Simulation summary

InGaZnO<sub>4</sub> in a low-density amorphous state at 5.24 g/cm³, O atom (bonded to 2 In and 1 Zn; 2.73 Å from the defect) at an O vacancy holding one H (charge +1; as H on metal; the missing O was bonded to 1 In and 2 Zn; nearest metals In at 1.9 Å, Zn at 2.2 Å, Zn at 2.3 Å, Zn at 3.3 Å and In at 4.1 Å)
functional: LAK on r²SCAN geometries
remark: such values missed their lab check; a learned potential made the glass; includes a lasting rearrangement of the glass
C_Q(¹⁷O): 5.92 MHz

Os in P6<sub>3</sub>/mmc, hexagonal, substrate-free layer, 0.43 nm thick, parallel to the (0001) plane, 2 atomic layers, 300 K, current along [11-20]
functional: r2SCAN meta-GGA
remark: not checked against measurements
ballistic conductance normalised to width: 9.39 G₀/nm
G<sub>ballistic</sub>/A: 1.69 ×10¹⁵ S/m²
(G<sub>bal</sub>/A)/(G<sub>bal</sub>/A)_bulk: 1.43
electrical conductivity normalized to the bulk value for the same constant relaxation time: 1.08

W substituting for Sc at the Σ5 (310)[001] symmetric tilt grain boundary in L1_2-Al<sub>3</sub>Sc, substituting on the most open Sc site, one solute atom per 1.06 nm²
functional: r2SCAN meta-GGA
remark: not checked against measurements
segregation energy relative to a substitutional site in bulk Al<sub>3</sub>Sc (negative = favorable segregation): 0.48 eV

polar Pca2₁ phase of Hf<sub>0.5</sub>Zr<sub>0.5</sub>O<sub>2</sub> with 6.25 cat.% Ti, (111) film at -1% biaxial strain, one quasi-random Hf15Zr15Ti2O64 cell, single domain, axis 1 the long one and 3 along the polarization as counted from fluorite
functional: DFT-LDA
remark: not checked against measurements
piezoelectric stress coefficient e<sub>33</sub>: -1.85 C m⁻²
piezoelectric stress coefficient e<sub>31</sub>: -1.30 C m⁻²
piezoelectric stress coefficient e<sub>32</sub>: -1.69 C m⁻²
piezoelectric stress coefficient e<sub>15</sub>: -0.21 C m⁻²
piezoelectric stress coefficient e<sub>24</sub>: 0.81 C m⁻²